Computed values

Q: What does optB88-vdW give for a (11-20)-oriented ordered Mg0.5Cd0.25Zn0.25Te surface (R3m, No. 160) (4.5 Å thick film)?
A: The conduction band minimum below the vacuum level is 3.12 eV.

Q: What does hybrid DFT (HSE06) give for a (100)-oriented Al6AsSb5 surface (C2, No. 5) (12.9 Å thick film)?
A: The conduction band minimum below the vacuum level is 4.07 eV.

Task: estimate the sX-LDA result for a neutral cadmium antisite on the calcium site in CaH2CdO2Cl2 (P3m1, No. 156) (32-atom host supercell).
Answer: calculated largest gap near E_F 4.128 eV and calculated energy separation between the highest filled and lowest empty states 4.128 eV

Q: What does DFT (r2SCAN) give for Sn5Zn2MgO8 (Pmm2, No. 25) (remark: doubtful: it includes the strain energy of another functional's geometry)?
A: The formation enthalpy is -1.45 eV/atom.